Relaxed structures from a DFT study of I on As's site in Al8SbAs7 (F-43m)

They can include metastable forms and reference structures, such as a clean host or a free molecule. Learned potentials proposed many of the starting structures, and made any amorphous part.

A periodic cell (Al32As27ISb4, charge +1, net moment 1 μB), relaxed in HSE06:
64
Lattice="0 11.485 0 -11.485 0 0 0 0 11.485" pbc="T T T"
Sb -11.475 0.008 0.001
As -5.732 0.011 0.003
As -2.857 2.879 0.008
Sb -5.734 5.749 0.004
As -11.473 5.752 0.003
As -8.604 8.626 0.008
Al -4.289 1.428 1.42
Al -1.41 4.303 1.42
Al -10.056 7.195 1.42
Al -7.18 10.073 1.42
Al -9.979 1.504 1.502
Al -7.237 4.246 1.479
Al -4.23 7.253 1.472
Al -1.489 9.994 1.499
As -5.749 2.846 2.84
As -8.637 5.734 2.84
As -2.825 5.774 2.836
As -5.709 8.658 2.836
As -8.604 0.001 2.868
As -2.855 0.022 2.866
As -11.483 2.879 2.868
As -11.461 8.629 2.866
Al -4.054 4.073 4.066
Al -7.412 7.431 4.064
Al -7.234 1.482 4.245
Al -10 4.249 4.245
Al -1.461 7.253 4.241
Al -4.23 10.022 4.241
Al -1.409 1.427 4.299
Al -10.056 10.074 4.3
As -11.473 0.01 5.741
Sb -5.735 0.005 5.745
As -8.637 2.846 5.727
Sb -11.478 5.748 5.744
I -5.742 5.742 5.746
As -2.822 8.661 5.719
As -2.829 2.844 5.76
As -8.639 8.655 5.76
Al -10.061 1.423 7.194
Al -4.236 1.482 7.246
Al -1.47 4.247 7.248
Al -10.001 7.248 7.246
Al -7.236 10.013 7.248
Al -1.407 10.076 7.191
Al -7.404 4.079 7.416
Al -4.047 7.436 7.426
As -8.608 0.017 8.618
As -2.857 0.001 8.616
As -5.717 2.845 8.65
As -11.467 2.875 8.619
As -8.638 5.766 8.65
As -11.482 8.626 8.615
As -2.827 5.736 8.651
As -5.747 8.656 8.651
Al -1.49 1.504 9.99
Al -4.235 4.249 10.011
Al -7.234 7.248 10.011
Al -9.979 9.993 9.99
Al -7.184 1.421 10.072
Al -10.062 4.3 10.073
Al -1.407 7.194 10.069
Al -4.289 10.077 10.069
As -8.609 2.874 11.477
As -2.856 8.628 11.471

A periodic cell (Al32As27ISb4, charge +1, net moment 1 μB), relaxed in DD-RSH-CAM:
64
Lattice="0 11.485 0 -11.485 0 0 0 0 11.485" pbc="T T T"
Sb -11.475 0.008 0.001
As -5.732 0.011 0.002
As -2.857 2.879 0.008
Sb -5.734 5.749 0.004
As -11.473 5.752 0.002
As -8.604 8.626 0.008
Al -4.29 1.428 1.421
Al -1.41 4.304 1.421
Al -10.055 7.194 1.421
Al -7.179 10.073 1.421
Al -9.979 1.504 1.502
Al -7.237 4.246 1.48
Al -4.23 7.253 1.472
Al -1.489 9.994 1.499
As -5.749 2.847 2.842
As -8.636 5.734 2.841
As -2.826 5.775 2.837
As -5.708 8.657 2.836
As -8.604 0 2.868
As -2.855 0.023 2.866
As -11.483 2.879 2.868
As -11.461 8.629 2.866
Al -4.059 4.078 4.071
Al -7.406 7.426 4.07
Al -7.234 1.482 4.246
Al -10 4.249 4.246
Al -1.461 7.253 4.241
Al -4.23 10.022 4.241
Al -1.41 1.428 4.301
Al -10.056 10.074 4.301
As -11.473 0.011 5.741
Sb -5.735 0.005 5.745
As -8.636 2.847 5.726
Sb -11.478 5.748 5.745
I -5.742 5.741 5.746
As -2.823 8.66 5.718
As -2.83 2.845 5.76
As -8.638 8.654 5.76
Al -10.06 1.423 7.193
Al -4.236 1.482 7.245
Al -1.471 4.247 7.247
Al -10.001 7.247 7.245
Al -7.236 10.013 7.248
Al -1.408 10.076 7.19
Al -7.4 4.083 7.411
Al -4.053 7.431 7.421
As -8.608 0.017 8.618
As -2.857 0.001 8.616
As -5.716 2.846 8.649
As -11.467 2.875 8.618
As -8.637 5.767 8.649
As -11.482 8.626 8.615
As -2.829 5.736 8.65
As -5.747 8.654 8.65
Al -1.49 1.504 9.99
Al -4.236 4.249 10.011
Al -7.234 7.248 10.012
Al -9.979 9.993 9.99
Al -7.183 1.421 10.072
Al -10.062 4.3 10.072
Al -1.407 7.193 10.069
Al -4.291 10.076 10.069
As -8.609 2.875 11.477
As -2.856 8.628 11.47

A periodic cell (Al32As27ISb4, charge +2), relaxed in HSE06:
64
Lattice="0 11.485 0 -11.485 0 0 0 0 11.485" pbc="T T T"
As -5.732 0.008 0.002
As -8.611 2.873 0
As -2.856 2.877 0.005
Sb -5.731 5.75 0.003
As -11.475 5.752 0.002
As -8.606 8.626 0.005
Al -4.292 1.424 1.413
Al -1.404 4.306 1.414
Al -10.06 7.192 1.413
Al -7.178 10.08 1.414
Al -9.989 1.495 1.494
Al -7.225 4.259 1.467
Al -4.237 7.247 1.456
Al -1.475 10.008 1.486
As -5.753 2.848 2.844
As -8.636 5.73 2.843
As -2.824 5.784 2.836
As -5.7 8.66 2.836
As -8.606 0.004 2.868
As -2.851 0.022 2.86
As -11.481 2.878 2.868
As -11.462 8.633 2.861
Al -4.079 4.109 4.091
Al -7.374 7.404 4.09
Al -1.443 7.247 4.247
Al -4.235 10.04 4.247
Al -1.403 1.424 4.302
Al -7.224 1.471 4.257
Al -10.012 4.258 4.257
Al -10.059 10.08 4.302
As -11.475 0.008 5.741
Sb -5.731 0.006 5.744
As -8.642 2.842 5.727
Sb -11.476 5.751 5.744
As -2.824 8.659 5.71
As -2.833 2.848 5.766
I -5.75 5.734 5.763
As -8.636 8.651 5.765
Al -10.069 1.415 7.194
Al -4.245 1.471 7.238
Al -1.456 4.259 7.236
Al -10.012 7.239 7.238
Al -7.224 10.027 7.236
Al -1.403 10.081 7.187
Al -7.389 4.095 7.4
Al -4.076 7.407 7.386
As -8.61 0.01 8.62
As -2.856 0.003 8.618
As -11.473 2.873 8.62
As -2.834 5.731 8.646
As -11.481 8.628 8.618
As -5.753 8.649 8.646
As -5.717 2.841 8.653
As -8.642 5.767 8.653
Al -1.481 1.494 10
Al -4.245 4.257 10.023
Al -7.225 7.237 10.024
Al -9.988 10.002 10
Al -7.185 1.414 10.08
Al -10.069 4.298 10.079
Al -1.403 7.192 10.071
Al -4.292 10.08 10.071
Sb -11.471 0.011 11.484
As -2.851 8.633 11.473

A periodic cell (Al32As27ISb4, charge +1, atomic moments summing to 0.1 μB), relaxed in HSE06:
64
Lattice="0 11.485 0 -11.485 0 0 0 0 11.485" pbc="T T T"
Sb -11.474 0.008 0.001
As -5.73 0.007 -0.001
As -2.854 2.879 0.008
Sb -5.735 5.746 0.003
As -11.477 5.754 -0.001
As -8.604 8.628 0.007
Al -4.29 1.429 1.419
Al -1.412 4.305 1.423
Al -10.054 7.194 1.418
Al -7.178 10.071 1.423
Al -9.984 1.499 1.498
Al -7.235 4.248 1.474
Al -4.234 7.248 1.463
Al -1.483 10 1.497
As -5.754 2.844 2.84
As -8.64 5.729 2.839
As -2.824 5.784 2.836
As -5.699 8.659 2.835
As -8.604 0.001 2.866
As -2.853 0.026 2.864
As -11.482 2.879 2.865
As -11.457 8.631 2.864
Al -4.061 4.081 4.07
Al -7.403 7.424 4.068
Al -10.008 4.252 4.249
Al -1.452 7.251 4.244
Al -4.231 10.03 4.243
Al -1.41 1.431 4.301
Al -7.23 1.474 4.25
Al -10.053 10.074 4.301
As -11.474 0.01 5.741
Sb -5.735 0.002 5.747
As -8.639 2.844 5.721
Sb -11.479 5.748 5.747
As -2.821 8.661 5.709
As -2.832 2.844 5.765
I -5.738 5.745 5.76
As -8.64 8.651 5.765
Al -10.06 1.424 7.193
Al -4.239 1.474 7.243
Al -1.465 4.247 7.245
Al -10.009 7.244 7.244
Al -7.237 10.018 7.245
Al -1.409 10.075 7.189
Al -7.405 4.078 7.415
Al -4.044 7.439 7.426
As -8.61 0.018 8.62
As -2.854 0.002 8.617
As -5.712 2.843 8.65
As -11.465 2.873 8.621
As -2.829 5.728 8.649
As -11.482 8.63 8.616
As -5.756 8.654 8.649
As -8.64 5.771 8.651
Al -1.486 1.501 9.995
Al -4.238 4.25 10.017
Al -7.232 7.244 10.018
Al -9.982 9.997 9.994
Al -7.184 1.422 10.073
Al -10.062 4.3 10.073
Al -1.411 7.196 10.064
Al -4.288 10.072 10.064
As -8.612 2.872 11.478
As -2.852 8.631 11.473

A periodic cell (Al32As27ISb4), relaxed in HSE06:
64
Lattice="0 11.485 0 -11.485 0 0 0 0 11.485" pbc="T T T"
As -2.859 2.874 0.019
As -8.61 8.624 0.019
Al -4.302 1.423 1.412
Al -1.404 4.304 1.412
Al -10.061 7.182 1.413
Al -7.179 10.079 1.412
Al -10 1.483 1.479
Al -7.226 4.256 1.455
Al -4.227 7.256 1.471
Al -1.498 9.986 1.514
As -5.766 2.839 2.834
As -8.643 5.717 2.833
As -2.834 5.757 2.833
As -5.727 8.649 2.833
As -2.862 0.032 2.864
As -0.001 2.862 2.864
As -11.451 8.623 2.864
As -8.621 11.482 2.863
Al -4.127 4.118 4.098
Al -7.364 7.355 4.099
Al -1.466 7.248 4.228
Al -4.236 10.016 4.228
Al -1.408 1.407 4.314
Al -7.235 1.463 4.251
Al -10.02 4.25 4.25
Al -10.076 10.076 4.314
As -8.654 2.83 5.717
As -2.844 2.849 5.734
As -8.634 8.638 5.734
As -2.869 8.614 5.651
I -5.728 5.756 5.751
Sb -0.002 5.752 5.753
Sb -5.731 11.481 5.753
As -0.032 11.452 5.779
Al -10.08 1.402 7.177
Al -4.24 1.495 7.242
Al -1.467 4.22 7.243
Al -9.989 7.244 7.243
Al -7.264 10.016 7.243
Al -1.503 9.98 7.221
Al -7.367 4.117 7.338
Al -3.569 7.915 7.905
As -8.619 0.033 8.616
As -2.874 0.023 8.619
As -11.45 2.863 8.614
As -5.733 2.86 8.631
As -2.83 5.679 8.615
As -8.624 5.75 8.631
As -11.461 8.609 8.62
As -5.805 8.654 8.615
Al -1.5 1.515 9.982
Al -4.222 4.245 9.999
Al -1.461 7.193 10.014
Al -7.239 7.262 9.999
Al -9.968 9.983 9.981
Al -4.289 10.022 10.014
Al -7.176 1.423 10.07
Al -10.061 4.306 10.069
As -5.72 0.002 11.472
As -8.615 2.869 11.477
As -11.481 5.763 11.472
Sb -5.724 5.761 11.466
As -2.852 8.631 11.481
Sb -0.012 11.471 11.464

A periodic cell (Al32As27ISb4, charge +2), relaxed in DD-RSH-CAM:
64
Lattice="0 11.485 0 -11.485 0 0 0 0 11.485" pbc="T T T"
Sb -11.471 0.011 -0.001
As -5.731 0.008 0.001
As -8.608 2.875 0.005
As -2.859 2.879 -0.001
As -11.476 5.752 0.002
Sb -5.732 5.752 0.004
As -8.604 8.624 0
Al -4.288 1.419 1.411
Al -1.4 4.303 1.411
Al -10.064 7.195 1.411
Al -7.18 10.083 1.411
Al -9.995 1.488 1.487
Al -7.217 4.267 1.464
Al -4.245 7.238 1.457
Al -1.468 10.015 1.48
As -5.749 2.846 2.841
As -8.638 5.735 2.841
As -2.825 5.774 2.837
As -5.709 8.658 2.836
As -8.604 0.009 2.871
As -2.854 0.013 2.865
As -11.473 2.879 2.871
As -11.47 8.629 2.865
Al -4.072 4.096 4.084
Al -7.387 7.411 4.084
Al -1.4 1.42 4.299
Al -7.217 1.469 4.265
Al -10.014 4.267 4.265
Al -1.445 7.238 4.257
Al -4.246 10.038 4.257
Al -10.064 10.084 4.299
As -11.476 0.008 5.743
Sb -5.732 0.007 5.743
As -8.64 2.842 5.733
I -5.743 5.741 5.749
Sb -11.476 5.752 5.743
As -2.825 8.658 5.72
As -2.829 2.846 5.76
As -8.638 8.654 5.76
Al -10.071 1.413 7.196
Al -4.254 1.47 7.229
Al -1.452 4.267 7.227
Al -10.013 7.229 7.229
Al -7.216 10.031 7.227
Al -1.4 10.083 7.192
Al -7.388 4.095 7.399
Al -4.073 7.41 7.397
As -8.608 0.005 8.619
As -2.859 0.01 8.616
As -11.478 2.875 8.619
As -2.829 5.734 8.649
As -11.473 8.624 8.616
As -5.749 8.654 8.649
As -5.722 2.842 8.653
As -8.641 5.761 8.653
Al -1.474 1.488 10.007
Al -4.254 4.267 10.025
Al -7.217 7.229 10.025
Al -9.995 10.008 10.006
Al -7.186 1.413 10.082
Al -10.071 4.297 10.082
Al -1.4 7.196 10.075
Al -4.287 10.083 10.076
As -2.854 8.629 11.483

A periodic cell (Al32As27ISb4, charge +1, atomic moments summing to 0.2 μB), relaxed in DD-RSH-CAM:
64
Lattice="0 11.485 0 -11.485 0 0 0 0 11.485" pbc="T T T"
Sb -11.474 0.008 0.002
As -5.733 0.011 0.003
As -2.858 2.879 0.001
Sb -5.734 5.75 0.004
As -11.473 5.751 0.003
As -8.604 8.625 0.002
Al -4.287 1.427 1.419
Al -1.41 4.3 1.42
Al -10.057 7.197 1.419
Al -7.183 10.074 1.42
Al -9.99 1.493 1.49
Al -7.225 4.258 1.47
Al -4.242 7.241 1.463
Al -1.477 10.006 1.487
As -5.75 2.845 2.839
As -8.639 5.734 2.838
As -2.823 5.776 2.835
As -5.707 8.659 2.834
As -8.604 0.007 2.869
As -2.856 0.016 2.867
As -11.476 2.879 2.869
As -11.468 8.628 2.867
Al -4.049 4.067 4.061
Al -7.417 7.436 4.059
Al -1.408 1.426 4.298
Al -7.222 1.473 4.257
Al -10.01 4.261 4.257
Al -1.452 7.241 4.254
Al -4.242 10.031 4.253
Al -10.058 10.075 4.298
As -11.473 0.01 5.742
Sb -5.734 0.005 5.745
As -8.638 2.845 5.724
Sb -11.477 5.748 5.745
I -5.746 5.738 5.742
As -2.821 8.662 5.718
As -2.827 2.843 5.761
As -8.64 8.657 5.761
Al -10.061 1.423 7.196
Al -4.247 1.473 7.234
Al -1.461 4.26 7.236
Al -10.01 7.236 7.234
Al -7.223 10.023 7.236
Al -1.407 10.076 7.194
Al -7.41 4.072 7.421
Al -4.045 7.438 7.429
As -8.608 0.011 8.618
As -2.858 0.008 8.615
As -11.473 2.876 8.618
As -11.475 8.625 8.615
As -5.714 2.844 8.651
As -2.826 5.736 8.653
As -8.639 5.769 8.651
As -5.747 8.657 8.653
Al -1.478 1.492 10.002
Al -4.246 4.261 10.021
Al -7.222 7.237 10.021
Al -9.99 10.005 10.002
Al -7.186 1.421 10.072
Al -10.062 4.298 10.073
Al -1.405 7.196 10.071
Al -4.287 10.079 10.071
As -8.608 2.875 11.483
As -2.857 8.627 11.477

A periodic cell (Al32As27ISb4), relaxed in DD-RSH-CAM:
64
Lattice="0 11.485 0 -11.485 0 0 0 0 11.485" pbc="T T T"
As -2.859 2.873 0.015
As -8.61 8.624 0.015
Al -4.299 1.423 1.413
Al -7.217 4.265 1.448
Al -1.405 4.303 1.413
Al -10.06 7.184 1.414
Al -7.181 10.078 1.412
Al -10.007 1.476 1.473
Al -4.234 7.249 1.462
Al -1.491 9.993 1.504
As -5.766 2.84 2.833
As -8.642 5.717 2.832
As -2.834 5.759 2.833
As -5.724 8.649 2.833
As -8.621 0 2.864
As -2.861 0.028 2.863
As -11.483 2.863 2.864
As -11.455 8.623 2.863
Al -4.12 4.113 4.094
Al -7.369 7.361 4.095
Al -1.461 7.242 4.236
Al -4.242 10.022 4.236
Al -1.409 1.408 4.312
Al -7.228 1.457 4.258
Al -10.026 4.256 4.257
Al -10.076 10.075 4.313
As -8.654 2.83 5.717
As -2.843 2.847 5.737
I -5.738 5.745 5.743
As -8.636 8.639 5.737
As -2.867 8.616 5.652
Sb -0.002 5.75 5.751
Sb -5.733 11.481 5.751
As -0.028 11.456 5.777
Al -10.079 1.403 7.18
Al -4.247 1.485 7.235
Al -1.461 4.228 7.237
Al -9.999 7.237 7.236
Al -7.256 10.023 7.237
Al -1.5 9.983 7.218
Al -7.372 4.112 7.345
Al -3.566 7.918 7.909
As -8.62 0.03 8.616
As -2.875 0.022 8.62
As -11.454 2.862 8.614
As -5.73 2.859 8.631
As -2.825 5.68 8.618
As -8.625 5.753 8.631
As -11.462 8.608 8.62
As -5.804 8.659 8.618
Al -1.494 1.506 9.988
Al -4.227 4.253 10.005
Al -1.456 7.189 10.019
Al -7.23 7.258 10.004
Al -9.977 9.989 9.988
Al -4.293 10.027 10.019
Al -7.179 1.424 10.069
Al -10.06 4.304 10.067
As -5.725 0.006 11.476
As -8.614 2.87 11.481
As -11.476 5.758 11.476
Sb -5.723 5.761 11.464
As -2.852 8.63 11.479
Sb -0.011 11.471 11.464
